[GGA-PBEsol] MoRu2Al (space group P4/mmm, No. 123): computed band gap = 0.00 eV